First-principles data

amorphous SiO2 with 4.1 OH per nm², carrying the product of O-H* + Mo(PhEt)2 → O-Mo(PhEt)(PhEt·H)*, reaction Mo(PhEt)(PhEt·H)* + H2 → MoH(PhEt)* + PhEt·H2, 1.45 nm² cell, gas at 10 Pa
functional: transition-state theory on rev-vdW-DF2//r2SCAN+rVV10
remark: not checked against measurements; a lower path may exist; one patch of a glass that a learned potential made; the precursor's own reaction is doubtful; the slab has a lower form
log10 of net reaction events per site per second at 150 °C, disregarding competing reactions: -13.1

amorphous HfO2 with 6.7 OH per nm², reaction O-H* + Hf(NMe2)4 → O-Hf(NMe2)3* + HNMe2 (Hf(NMe2)4 = tetrakis(dimethylamido)hafnium) at a full inhibitor layer of 1-hexyne (bound by BuCCH + OH* → C6H9* + H2O; 5.0 per nm²), 1.19 nm² cell, gas at 10 Pa
functional: transition-state theory on HSE06-D3(BJ)//r2SCAN+rVV10
remark: not checked against measurements; from a constrained structure, not a true saddle; one patch of a glass that a learned potential made; with estimated vibrations
log10 of the first-order rate constant for reaction of the adsorbed species, in s⁻¹, at 250 °C: -45.4

NH/TiN(111) (1 ML, adsorbed at the next-layer N sites), reaction N-H* + MoOCl4 → N-MoOCl3* + HCl, 0.93 nm² of surface per supercell
functional: rev-vdW-DF2//r2SCAN+rVV10
remark: r2SCAN+rVV10 missed its lab check on barriers; its electronic state is in doubt; the path was followed in a higher electronic state; the saddle may be that of another motion
ΔE$_{TS}$ (vs. separated reactants): -0.18 eV

bare Ru(0001) surface, reaction Ru(EtCp)2 → C14H17Ru* + H* (by C-H scission; Ru(EtCp)2 = bis(ethylcyclopentadienyl)ruthenium) at a full inhibitor layer of (3-aminopropyl)triethoxysilane (bound by APTES → SiC9H22NO3* + ½ H2; 1.3 per nm²), less one molecule per cell,, 1.57 nm² of surface per supercell
functional: optB88-vdW//r2SCAN+rVV10
remark: not checked against measurements; a higher saddle may lie on the way
ΔE$_{TS}$ (vs. separated reactants): -1.10 eV
energy barrier with respect to the adsorbed state: 0.33 eV
change in transition-state energy on inhibition, inhibited minus uninhibited, most favourable site on each surface: 0.58 eV

Mo(110), with half a layer of O in threefold hollows (2×1), reaction [C4H9S]* + MoO2Cl2 → Cl* + [C4H9S]MoO2Cl at a full inhibitor layer of butanethiol (bound by BuSH → C4H9S* + ½ H2; 5.0 per nm²), less one molecule per cell,, 1.82 nm² cell
functional: optB88-vdW//r2SCAN+rVV10
remark: not checked against measurements; from a constrained structure, not a true saddle; the products lie above the transition state; the reference layer relaxed to a lower form; the top may be a constrained point on the way into the layer
ΔE$_{TS}$ (vs. separated reactants): -0.55 eV

bare W(110) surface, reaction Ru(EtCp)2 → C14H17Ru* + H* (by C-H scission; Ru(EtCp)2 = bis(ethylcyclopentadienyl)ruthenium) at a full inhibitor layer of butanethiol (bound by BuSH → C4H9S* + ½ H2; 6.1 per nm²), less one molecule per cell,, 1.48 nm² of surface per supercell
functional: r2SCAN+rVV10
remark: not checked against measurements; the reference layer relaxed to a lower form
E(adsorbed products) − E(separated reactants): 0.47 eV

bare Cu(111), (cyclopentadienyl)trimethoxohafnium adsorbed on a full inhibitor layer of aniline (bound by aniline → C6H6N* + ½ H2; 5.4 per nm²), less one molecule per cell,, 1.48 nm² cell
functional: r2SCAN+rVV10
remark: not checked against measurements
molecular ΔE$_{ads}$ (negative for binding): -0.63 eV